DFT results

DFT-PBEsol predicts that Ir3Al4 (C2/m) has a heat of formation of -0.45 eV atom⁻¹.